Computed values

Q: What does rSCAN give for anatase (TiO2)?
A: The enthalpy of formation is -3.39 eV/atom.
In experiments on it, the formation enthalpy is -938.7 kJ/mol (anatase, 298 K).

Task: estimate the SCAN result for ordered MnTe0.5Se0.5 (P3m1, trigonal) (remark: doubtful: it includes the strain energy of another functional's geometry).
Answer: enthalpy of formation -0.60 eV/atom

Q: What does SevenNet-0 (machine-learned potential) give for CoNi2Sn6 (I4/mmm)?
A: The enthalpy of formation is -0.16 eV/atom.

Task: estimate the DFT-LDA result for Ta2Nb2CrWN6 (P-6, hexagonal) (remark: doubtful: it includes the strain energy of another functional's geometry).
Answer: enthalpy of formation -1.10 eV/atom

Q: What does LAK give for SiTi (I-4m2)?
A: The enthalpy of formation is -0.17 eV/atom.
Experiment gives SiTi (Pnma) a formation enthalpy of -39.2 kcal/mol (298 K).

Q: What does PET-MAD-S 1.6 (machine-learned potential) give for ordered SnS0.5Se0.5 (Cm, monoclinic) (remark: doubtful: it relaxed to a cell whose proportions differ from the given one's by over 8%)?
A: The enthalpy of formation is -0.48 eV/atom.

Q: What does rSCAN give for InTiCN (P4/mmm, tetragonal) (remark: doubtful: it includes the strain energy of another functional's geometry)?
A: The enthalpy of formation is -0.07 eV/atom.

Q: What does PBE+D4 give for AgCu7O4 (C2/m) (remark: doubtful: it includes the strain energy of another functional's geometry)?
A: The enthalpy of formation is -0.28 eV/atom.

Task: estimate the PET-MAD-S 1.6 (machine-learned potential) result for Hg2BiI (R3m, rhombohedral).
Answer: enthalpy of formation -0.11 eV/atom

Task: estimate the DFT (PBEsol) result for AlTaO4 (Cmc21, orthorhombic) (remark: doubtful: it includes the strain energy of another functional's geometry).
Answer: enthalpy of formation -2.72 eV/atom

Task: estimate the optB86b-vdW result for ordered Sn0.625Ge0.375O (Cm, monoclinic) (remark: doubtful: it includes the strain energy of another functional's geometry).
Answer: enthalpy of formation -1.39 eV/atom

Q: What does PBEsol+SOC give for La3Pt3Bi4 (I-43d, cubic) (remark: doubtful: it includes the strain energy of another functional's geometry)?
A: The enthalpy of formation is -0.87 eV/atom.

Q: What does DFT (PBE) give for Ti3Ta2Ru4Cu (P4mm, tetragonal)?
A: The enthalpy of formation is -0.48 eV/atom.

Task: estimate the PET-OMAD-S+D3(BJ) (machine-learned potential) result for NaSH (R3m, rhombohedral).
Answer: enthalpy of formation -0.80 eV/atom
In experiments on NaSH (II, R-3m), the formation enthalpy is -56.5 kcal/mol.

Task: estimate the DFT (PBE) result for Hg2Mg2S3Se (P3m1).
Answer: enthalpy of formation -0.72 eV/atom

Task: estimate the DFT-LDA result for CsKSnF6 (P3m1, trigonal).
Answer: enthalpy of formation -2.89 eV/atom